Formula; Space group; Case; Theory; Remark; Substitutional energy [eV]
ordered Ba0.5Ca0.5RhGe; P4mm; As atom occupying a Ge lattice site (site 2 of 2), 1 in 8; AM05; doubtful: it includes the strain energy of another functional's geometry; -0.39
PbRu2TiO6; R3; Ga atom occupying a Pb lattice site, 1 in 4; PBEsol; -; -1.33
Cd2Hg3S3Se2; Imm2; Sb substituting for Se (site 2 of 2), 1 in 6; TM; doubtful: it includes the strain energy of another functional's geometry; 1.82
K2BC3N3; Fdd2; Ge substituting for N (5-fold site), 1 in 12; r²SCAN+D3(BJ)-ATM; -; 3.86
Pd4NiCuSn2; Pmmm; Ag atom occupying a Ni lattice site, 1 in 4; PBEsol; -; 0.55
PtIn2; Fm-3m; Na substituting for Pt, 1 in 8; PBEsol; -; 2.60
Ba2LaTaO6; R-3; Lu atom occupying a Ba lattice site, 1 in 8; LDA; doubtful: it includes the strain energy of another functional's geometry; 1.27
RbKAlF5; Pmmm; Sr substituting for K, 1 in 4; HSE06; doubtful: it includes the strain energy of another functional's geometry; 1.11
ordered In0.25Al0.75As0.25Sb0.75; P1; P atom occupying an As lattice site, 1 in 4; PET-OMAD-S (machine-learned potential); -; -0.07
barium iridium trioxide; C2/c; La atom occupying a Ba lattice site (10-fold site), 1 in 6; PBEsol; -; -1.58
rock-salt YN; Fm-3m; Cr substituting for Y, 1 in 16; PBEsol; -; 4.07
Ge2SiC; Pm; Ga atom occupying a Si lattice site (next to 3 C), 1 in 6; HSE06; -; -0.12
ordered Sr0.75Ca0.25Al2; R3m; K atom occupying a Sr lattice site (next to 12 Al, 3 Ca and 1 Sr), 1 in 12; PBEsol; doubtful; 1.42
Hf2NbC3; P-3m1; Ta atom occupying a Hf lattice site, 1 in 8; r2SCAN; -; 0.74
Nb2Si3C5; P3m1; Ge atom occupying a C lattice site (site 3 of 5), 1 in 20; BEEF-vdW; -; 2.78
GaAl2AsSb2; P3m1; Zn substituting for Al (site 1 of 4), 1 in 16; HSE06; doubtful: it includes the strain energy of another functional's geometry; 0.98